Computed values

According to PBEsol+DMFT at 600 K with no U on the anions, Sr3Ta5O15 (No. 127) (double counting: following, bands: pbesol, kelvin: 600) has a share of the density of states projected onto magnetic ions at the poorer gap edge in dynamical mean-field theory (0 if there is no gap or a wide band sets it) of 0.00 %.
At the a photovoltaic cell's simulation (drift-diffusion, with G0W0's gap and AMSET on r²SCAN's bands) level, ullmannite-type IrSbSe (P213) (light: sun, lifetime: 1, gap: G0W0, bands: semilocal) shows a PCE under solar illumination of 11.2 %, a PV cell open circuit voltage under solar irradiation of 0.92 V, a short-circuit current density J_sc normalized to solar irradiance of 151 mA/W and a solar cell fill factor in sunlight of 81 %.
At the r²SCAN level, HfMoP (No. 189) shows a shear modulus of 129 GPa and a Young modulus of 322 GPa.
At the r²SCAN level, FePt2Be (P4/mmm) shows a mass density of 14.96 g/cm^3, an energy above the lowest-energy combination of other phases of -2 meV per atom, an E_coh of 5.53 eV per atom and a DOS at the Fermi level of 0.34 per eV per atom.
According to PBEsol+DMFT at 600 K, paramagnetic, Ag2MnF6 (No. 147) has a highest DMFT-calculated instantaneous local moment along the quantization axis of 3.10 μ_B, a max. long-lived local moment m_z (DMFT, PM phase) of 2.98 μ_B and a paramagnetic DFT+DMFT gap of 2.16 eV.
At the HSE level, Sr3(BO3)P (No. 194) shows a theoretical band-gap energy of 2.91 eV.
According to PBE0, Li2MgSiS4 (No. 31) has a theoretical band-gap energy of 5.22 eV.
According to r²SCAN, Zr4PbC3 (No. 166) has a shear modulus of 91 GPa and a Young modulus of 229 GPa.